DFT results

formula; symmetry; system; theory; effective mass of electrons [mₑ]
NaAg2Br2I; P3m1, No. 156; -; GGA-PBE; 0.23
In3GaTe2Se2; -; free-standing 2D crystal; GGA-PBEsol; 0.18